{"compound": "Rh₂Si", "space_group": "No. 62", "system": "(001)-oriented single crystal, current in the (001) plane at 90° to [010], completely diffuse boundary scattering at the surfaces", "method": "r²SCAN + a Boltzmann size-effect model", "remark": "not checked against measurements; its bulk resistivity comes from a calculation that missed its lab check", "resistivity of a 5 nm wide square wire at 295 K [μΩ cm]": 91.1, "resistivity of a 10 nm wide square wire at 295 K [μΩ cm]": 75.2, "resistivity of a 20 nm wide square wire at 295 K [μΩ cm]": 67.4}
{"compound": "Si–H bond cleavage in Si(OH)F₂-H by HF in aqueous solution", "system": "plus 3 explicit H2O, etchant conc. 1 M, proceeding associatively", "method": "ωB97M-V/SMD//B3LYP-D4", "remark": "this method missed its lab check; the change with temperature is unreliable", "ΔG‡ at 80 °C (maximum rise in G from the reactants or any prior minimum) [kJ mol⁻¹]": 72.4, "per-bond log10 TST rate (rate in s⁻¹) for 1 M etchant at T = 80 °C": 2.2}
{"compound": "α-Al₂O₃", "space_group": "No. 167", "system": "Cl–H complex (Cl(O)–Hᵢ), charge +2, C1 symmetry, local vibrational mode: the 3rd highest of 3, a bend or wag of H across its bond to O", "method": "PBEsol at r²SCAN's lattice", "harmonic wavenumber [cm^-1]": 961}
{"compound": "a-SiOₓ (x = 1.75, Si₄₀O₇₀ model)", "system": "one Ar atom, at the bottleneck of one simulation cell, within a ring of 7 Si and 6 O, centered 2.17 Å from the nearest atom of the unperturbed glass, shortest contact Ar···O 2.62 Å", "method": "rev-vdW-DF2 on r²SCAN+rVV10 geometries", "remark": "not checked against measurements; the glass is a bond-switching model", "energy barrier for permeation from the gas phase to the highest saddle point on the most favourable path through the glass [eV]": 1.62, "diffusion activation energy E_D (maximum along the most favourable pathway through the glass, measured from the most stable site) [eV]": 1.87}
{"compound": "reaction Sc(acac)* → Sc* + acac* on Al/Sc-terminated Al3Sc(111)", "system": "acac: acetylacetonate", "method": "r²SCAN+rVV10//rev-vdW-DF2", "remark": "the same calculation in rev-vdW-DF2 missed its lab check; an earlier saddle may be higher", "forward barrier E_a,fwd, referenced to the adsorbed reactant [eV]": 2.01}
{"compound": "Si₂₇C₁₈O₄₅H₅₄ model of porous organosilicate glass (SiCOH) with two methyls for every three silicon atoms", "system": "one NH3 molecule, at rest in the deepest energy well of a single cell, centered 2.47 Å from the closest atom of the undisturbed matrix, with a closest contact of 2.39 Å between H and O", "method": "r²SCAN+rVV10", "remark": "the glass is a bond-switching model", "highest harmonic normal-mode frequency of the gas species with the glass network fixed [cm^-1]": 3550, "ω_harm of the guest (2nd highest mode, fixed host) [cm^-1]": 3540, "3rd highest harmonic normal-mode frequency of the gas species with the glass network fixed [cm^-1]": 3430, "harmonic wavenumber ν̃ of the 4th highest guest mode in a rigid glass matrix [cm^-1]": 1650, "harmonic wavenumber ν̃ of the 5th highest guest mode in a rigid glass matrix [cm^-1]": 1650, "harmonic wavenumber ν̃ of the 6th highest guest mode in a rigid glass matrix [cm^-1]": 1090}
{"compound": "PH₂ + NH₂ dissociation channel of the isolated PH₂(NH₂) molecule", "method": "B2GP-PLYP-D3(BJ)//ωB97X-D3(BJ)", "remark": "not checked against measurements", "bond dissociation energy at 0 K [eV]": 3.13}
{"compound": "the gas-phase dissociative electron attachment e⁻ + AsOF → AsO + F⁻", "method": "CCSD(T)//ωB97X-D3(BJ)", "remark": "not checked against measurements", "0 K thermochemical threshold energy [eV]": 1.50}
{"compound": "interstitial H in loosely packed, low-density amorphous InGaZnO₄ (4.75 g/cm³)", "system": "simulation cell of 168 atoms, sample ID 4", "method": "hybrid DFT (HSE06)", "remark": "a learned potential made the glass; not checked against measurements; the RPA puts such levels lower in energy", "depth of the (+1/-1) level below the conduction band edge with each charge state at its most stable site and only the hydride counted at -1 [eV]": -0.43, "E_C − ε(+1/-1) with each charge state at its lowest-energy site [eV]": -0.21}
{"compound": "gaseous MePO3H2", "system": "name: methylphosphonic acid", "method": "CCSD(T)//ωB97X-D3(BJ)", "VIE [eV]": 11.17}
{"compound": "bare Rh(111) surface", "system": "N atom (bonded to 2 C and Si) of intact adsorbed SiH(NMe2)3, surface concentration Γ = 1.01 nm⁻²", "method": "PBEsol ΔSCF on r²SCAN+rVV10 geometries", "remark": "its lab check passed, but had no case like this; partly dissociated, with a bond stretched by over 18%; at best metastable, as a reacted form is lower", "N 1s BE (vs. E_F, one-point calibration to experiment) [eV]": 397.98}
{"compound": "OH* on Si-terminated IrSi(011) (axis setting b < a < c)", "system": "slab cell with a surface area of 1.57 nm²", "method": "r²SCAN+rVV10//rev-vdW-DF2", "remark": "not checked against measurements; the surface itself rearranges; at best metastable in rev-vdW-DF2; may be far too high, as forms that rebuild the surface were set aside; the thin slab's top layer has slid", "ΔE_f per adsorbate at 15.9 nm^-2 vs. H₂O(g) and H₂(g), mean [eV]": -0.59}
{"compound": "hydrogen interstitial (H_i) in amorphous Ga-Zn oxide with Ga:Zn = 1:5", "system": "+1 charge, hydroxyl H on an O linked to Zn at 1.99, 2.04, 2.06 Å, next O at 1.53 Å from H", "method": "DFT (r2SCAN)", "remark": "a learned potential made the glass; this method's wavenumbers just missed their lab check", "calculated harmonic O-H stretch frequency [cm^-1]": 2590, "d(O–H) [angstrom]": 1.023, "Bader charge of H [e]": 0.62}
{"compound": "single Ni adatom on the Al/Ni-terminated surface of the CsCl-type NiAl(211) slab", "system": "bulk-truncated surface", "method": "DFT (r2SCAN)", "remark": "not checked against measurements; its lowest form is Ni on Al's site plus Al adatom; uses lower magnetic states in which it wasn't relaxed", "jump attempt frequency across [011̄] in Vineyard's harmonic transition state theory [THz]": 4.0, "magnitude of the imaginary mode frequency at the saddle point for the hop across [011̄] [THz]": 2.8}
{"compound": "amorphous In-Ga-Zn oxide (In:Ga:Zn = 2:1:3)", "system": "O atom (bonded to 1 In and 3 Zn at 1.96 to 2.18 Å), defect-free, quenched sample 2", "method": "r²SCAN with semicore states", "remark": "such values missed their lab check; a learned potential made the glass", "¹⁷O quadrupole coupling constant (C_Q) [MHz]": -3.11}
{"compound": "single Al adatom on 1L-MoS₂", "method": "r²SCAN+rVV10", "remark": "this method missed its lab check on metal adatoms; may depend on the cell and k-mesh", "E_b of the adatom relative to the free atom (negative = bound) [eV]": -1.529}